Simulation summary

| formula | system | method | remark | initial-state Zn 1s core-level shift (CLS) from the mean Zn binding energy in the defect-free film [eV] | initial-state Zn 1s core-level binding energy shift relative to the same atom in the defect-free structure [eV] |
|---|---|---|---|---|---|
| amorphous InGaZnO₄ cooled from the melt at 270 K/ps | Zn atom (bonded to 4 O; 3.92 Å from the defect) at an O vacancy (charge 0; the missing O was bonded to 1 In, 2 Ga and 1 Zn; nearest metals Ga at 1.5 Å, Zn at 1.7 Å, Ga at 2.4 Å, In at 2.5 Å and In at 3.5 Å) | r²SCAN | not checked against measurements; a learned potential made the glass; with the core hole its sign may differ | 0.09 | 0.05 |